According to LAK on r²SCAN geometries, an O atom (bonded to 2 Ga and 1 Zn at 1.87 to 1.96 Å) in amorphous InGaZnO4 (defect-free, quenched sample 8) (remark: such values missed their lab check; a learned potential made the glass) has a ¹⁷O QCC (C_Q) of 4.60 MHz.